Calculated properties

Compound; Case; Functional; Remark; Principal ¹³⁹La hyperfine value (smallest in size) [MHz]; Principal ¹³⁹La hyperfine value (middle in size) [MHz]; Principal ¹³⁹La hyperfine value (largest in size) [MHz]
hexagonal La2O3; nearest-neighbor F_O–Va_O pair, charge -3, spin 1, on the O site with 6 La at a mean 2.73 Å and the O site with 4 La at a mean 2.39 Å, about C1 symmetry, nucleus: La with 5 O at 2.35 to 3.01 Å and 1 F at 2.91 Å, with the most spin; HSE06; "hardly checked against measurements for such a metal; the ground state is unsure; the orbital term is left out, and may be large; the isotropic part lacks core polarization"; 52.5; 61.5; 66.7